First-principles data

AuPtCa6 (space group Amm2) by r²SCAN => number of electrons in occupied 5d states per Pt atom 9.5, barycentre of the filled part of the Pt 5d band referenced to the Fermi energy -3.15 eV, number of electrons in occupied 5d states per Au atom 9.8, barycentre of the filled part of the Au 5d band referenced to the Fermi energy -4.92 eV
Nb2SnAgS4 (space group P-3m1) by r²SCAN => mean Bader basin volume V_Bader of Ag 22.4 Å3, mean Bader basin volume V_Bader of Sn 27.6 Å3, mean Bader basin volume V_Bader of Nb 13.1 Å3, mean Bader basin volume V_Bader of S 21.2 Å3